First-principles data

Sr2MgPd4As3 in #115 was studied in r²SCAN, where its volume per atom equals 20.0 Å³/atom. LaFeNiAs2 in I-4m2 was studied in r²SCAN, where its volume per atom equals 18.2 Å³/atom. Mg6Co2In in #71 was studied in r²SCAN, where its volume per atom equals 19.2 Å³/atom. Fe5Pd6Pt in #71 was studied in r²SCAN, where its volume per atom equals 14.0 Å³/atom. Within r2SCAN+U+rVV10, Na2BaMnI6 in #146 is found to have a volume per atom of 39.1 Å³/atom. TaPt in Pmma was studied in r²SCAN, where its volume per atom equals 16.2 Å³/atom. Within r²SCAN, Ni3Pt5 in #65 is found to have a volume per atom of 13.8 Å³/atom. FeNiRhZn in #216 was studied in r²SCAN, where its volume per atom equals 12.5 Å³/atom.